ordered CdI1.25Br0.75 (Pm) by rVV10 (remark: doubtful: it relaxed to a cell whose proportions differ from the given one's by over 8%) -> m_h* (harmonic average over directions) 0.893 m0, Voigt–Reuss–Hill shear modulus 8.95 GPa, Hill-averaged Young's modulus 23.46 GPa, largest normal-mode wavenumber at the simulation cell's Brillouin-zone center 152.7 cm^-1, enthalpy of mixing ΔH_mix from the R-3m end members CdBr2 and CdI2 6.589 meV per atom, ν_VRH 0.311
Sr4Mg3Al (P4/mmm) by DFT (PBEsol) (remark: without LO-TO splitting) -> top zone-centre optical mode 182 cm^-1
MgCd2STe2 (Imm2), (010) surface, 6.6 Å film by HISS -> calculated band-gap energy 2.84 eV
Ca3PdAl3Ge2 (P-62m) by DFT-LDA -> average DOS within approximately ±0.4 eV of the Fermi level 0.396 states/eV per atom
Nb2Ru4LiIn (P4/mmm) by revTPSS -> average DOS within approximately ±0.4 eV of the Fermi level 0.789 states/eV per atom
Ti3Cu2Al (P4/mmm), Pt substituting for Cu, 1 in 8 by DFT-LDA -> average DOS within approximately ±0.4 eV of the Fermi level 1.076 states/eV per atom
(100)-oriented ordered Ga0.8Al0.2As surface (I-4), 18.0 Å film by r2SCAN meta-GGA -> electron affinity χ 3.69 eV
(110)-oriented RhCo3 surface (P4/mmm), 7.2 Å film by DFT-LDA -> average DOS within approximately ±0.2 eV of the Fermi level 1.547 states/eV per atom, DOS spin polarization near E_F -32.16 %, largest local magnetic moment (spin contribution) 1.739 Bohr magnetons
K2NiF4 (I4/mmm), (001) surface, 6.5 Å film by LDA+U+SOC (remark: not the ground state) -> largest local magnetic moment (spin contribution) 1.841 Bohr magnetons, maximum magnitude of the site-projected orbital moment 0.269 Bohr magnetons
IrPt2CuAl8 (C222), neutral Cu-on-Pt antisite (next to 8 Al and 2 Ir), 36-atom cell, from the pure elements by r2SCAN meta-GGA -> formation energy E_f 1.22 eV
ordered YSc3Al0.5Ga0.5N5 (C2) by HLE17 -> effective mass of electrons 0.38 m0
ZrTi2AgN (P4/mmm), neutral Ti vacancy, 30-atom cell, from the pure elements by HSE06 hybrid DFT (remark: doubtful: it includes the strain energy of another functional's geometry) -> formation energy E_f 2.29 eV
(110)-oriented Ga2PBi surface (I-42d), 8.3 Å film by WC -> calculated direct band gap 0.997 eV
rutile-type iridium dioxide by DFT-LDA (remark: doubtful: it includes the strain energy of another functional's geometry) -> formation energy -1.20 eV atom⁻¹; vs experiment: formation enthalpy -58 kcal/mol (298 K)
Ta2Mo3CrC6 (P3m1) by optB88-vdW -> average DOS within approximately ±0.4 eV of the Fermi level 0.449 states/eV per atom
niobium sesquioxide (Nb2O3) (R-3) by SevenNet-l3i5+D3(BJ) (machine-learned potential) -> formation energy -2.24 eV atom⁻¹
La4Y2PSb5 (P-1) by HSE06 hybrid DFT (remark: doubtful: it includes the strain energy of another functional's geometry) -> formation energy -1.50 eV atom⁻¹
Ca3TaO6 (R-3), neutral oxygen vacancy (V_O) (site 2 of 2), 40-atom cell by r2SCAN meta-GGA -> average DOS within approximately ±0.4 eV of the Fermi level 0.723 states/eV per atom
Ti3Zn2O (P4132), gallium substitutional on zinc (Ga_Zn), 1 in 8 by vdW-DF2 -> average DOS within approximately ±0.4 eV of the Fermi level 0.841 states/eV per atom
CaMg11Pd (C2/m) by r2SCAN meta-GGA -> formation energy -0.14 eV atom⁻¹
ordered In0.2Al0.8As0.2Sb0.8 (R3m), magnesium substitutional on indium (Mg_In), 1 in 4 by HSE06 hybrid DFT (remark: doubtful: it includes the strain energy of another functional's geometry) -> energy of substitution 0.12 eV
WHfTe2S2 (Cm) by DFT-LDA (remark: doubtful: it includes the strain energy of another functional's geometry) -> enthalpy of mixing ΔH_mix from the Cm end members WHfTe4 and WHfS4 -17.83 meV per atom
ZnN2H4Te (P21), neutral hydrogen vacancy (V_H) (site 3 of 4), 32-atom cell by Hartree-Fock (remark: doubtful: differences from other cells or methods may come from unequal k-meshes, smearings or other settings) -> largest local magnetic moment (spin contribution) 0.326 Bohr magnetons
Y4C2Te (P21/m), neutral Te vacancy, 28-atom cell, from the pure elements by r2SCAN meta-GGA -> formation energy E_f 4.09 eV